At the PBEsol+DMFT at 600 K, paramagnetic level, LiMnGa2O5 (space group C2/m) (double counting: following, kelvin: 600) shows a gap of the paramagnet by DMFT of 2.5 eV, a paramagnet's largest lasting local moment along one axis by DMFT of 3.9 μB and a largest instantaneous local moment along one axis by DMFT of 3.99 μB. According to PBEsol+DMFT at 600 K, paramagnetic, K2NiIO6 (space group P1) (double counting: following, kelvin: 600) has a gap of the paramagnet by DMFT of 0.3 eV, a paramagnet's largest lasting local moment along one axis by DMFT of 1.0 μB and a largest instantaneous local moment along one axis by DMFT of 1.37 μB.